* In4I3Cl (Cmmm, no. 65): r²SCAN + spin-orbit coupling spin-splitting energy ΔE (VB) 0.00 meV, valence-band spin-splitting coefficient α 0.00 eV Å, CB spin splitting 0.00 meV, CB spin-splitting coefficient α 0.00 eV Å
* CsAgPtF6 (P312, no. 149): r²SCAN + spin-orbit coupling spin-splitting energy ΔE (VB) 40 meV, CB spin splitting 50 meV
* LiYCdBr6 (P-31c, no. 163): r²SCAN + spin-orbit coupling spin-splitting energy ΔE (VB) 0.00 meV, valence-band spin-splitting coefficient α 0.00 eV Å, CB spin splitting 0.00 meV, CB spin-splitting coefficient α 0.00 eV Å
* C36H26N8 (P-1, no. 2): r²SCAN + spin-orbit coupling spin-splitting energy ΔE (VB) 0.00 meV, valence-band spin-splitting coefficient α 0.00 eV Å, CB spin splitting 0.00 meV, CB spin-splitting coefficient α 0.00 eV Å